Computed values

Formula & Symmetry & Theory & Energy offset between the first and second valence bands [eV] \\
\hline
monoclinic Pd₂P₂O₇ & C2/m & r²SCAN & 0.10 \\